Simulation summary

Formula & Space group & Case & Theory & Lattice strain Δd/d_0 of the (001) planes [%] \\
\hline
tetragonal TaAg₈ & I4/mmm & +1.6% biaxial strain in the (001) plane & DFT-PBEsol & -2.762 \\
tetragonal Sc₂ZrPd & P4/mmm & +0.5% biaxial strain in the (001) plane & DFT-r2SCAN & -0.610 \\
tetragonal CdHg₂ZnTe₄ & I-4 & +1.6% biaxial strain in the (001) plane & DFT-HSE06 & -2.005 \\
tetragonal Fe₄TiSi₃ & P4/mmm & -2% biaxial strain in the (001) plane & DFT-r2SCAN & 1.257 \\
tetragonal Ti₂RuNiBi₂ & I-42d & +0.8% biaxial strain in the (001) plane & DFT-HSE06 & -0.684 \\
tetragonal Sc₃Rh₂Pt & P4/mmm & -3% biaxial strain in the (001) plane & DFT-r2SCAN & 4.080 \\
tetragonal MoCo₄Al₅ & P4/mmm & +2.4% biaxial strain in the (001) plane & DFT-r2SCAN & -1.979 \\
FeCo3Zn4 & P4/mmm & -1.5% biaxial strain in the (001) plane & DFT-r2SCAN & 1.711 \\
FeIrPt6 & I4/mmm & +1% biaxial strain in the (001) plane & DFT-PBEsol & -1.102 \\
tetragonal NaHg₂GaS₄ & I-42m & +0.75% biaxial strain in the (001) plane & DFT-HSE06 & -1.311 \\
MnFePd2Ni4 & P4/mmm & +0.5% biaxial strain in the (001) plane & DFT-PBEsol & -0.552 \\
tetragonal MgHgPb₂As₄ & I-4 & +1% biaxial strain in the (001) plane & DFT-r2SCAN & -1.219 \\